{"formula": "Ba₂Bi₂In₂Sb", "sg": "C2/m, no. 12", "xc": "r²SCAN+rVV10", "absolute value of the nuclear quadrupole coupling constant of indium [MHz]": 66.8, "maximum indium nuclear quadrupole resonance (NQR) frequency [MHz]": 11.1, "bismuth electric field gradient (V_zz) [×10²¹ V/m²]": -85.3, "quadrupole asymmetry parameter for bismuth": 0.17, "absolute value of the nuclear quadrupole coupling constant of bismuth [MHz]": 870, "maximum bismuth nuclear quadrupole resonance (NQR) frequency [MHz]": 145}
{"formula": "B₂NbNi₂", "sg": "I4/mmm, no. 139", "xc": "r2SCAN", "absolute value of the nuclear quadrupole coupling constant of nickel [MHz]": 5.20, "maximum nickel nuclear quadrupole resonance (NQR) frequency [MHz]": 2.69, "boron electric field gradient (V_zz) [×10²¹ V/m²]": -0.16, "quadrupole asymmetry parameter for boron": 0.09, "absolute value of the nuclear quadrupole coupling constant of boron [MHz]": 0.156, "maximum boron nuclear quadrupole resonance (NQR) frequency [MHz]": 0.078}
{"formula": "LaHICl", "sg": "P63mc", "xc": "r²SCAN+rVV10", "density of states effective mass for electrons [mₑ]": 4.1, "effective density of states at the conduction band edge at room temperature [cm^-3]": 2.1e+20, "ΔE to next CB [eV]": 0.00, "hole effective mass m_h* [mₑ]": 1.9, "density-of-states mass m_d* for holes [mₑ]": 5.4, "effective density of states in the valence band at room temperature [cm^-3]": 3.2e+20}
{"formula": "Au₄MgSn₃Sr₂", "sg": "P4̄m2, no. 115", "xc": "r2SCAN", "reflectance at 450 nm [%]": 52, "reflectance at 550 nm [%]": 58, "reflectance at 633 nm [%]": 57, "reflectance at 650 nm [%]": 56}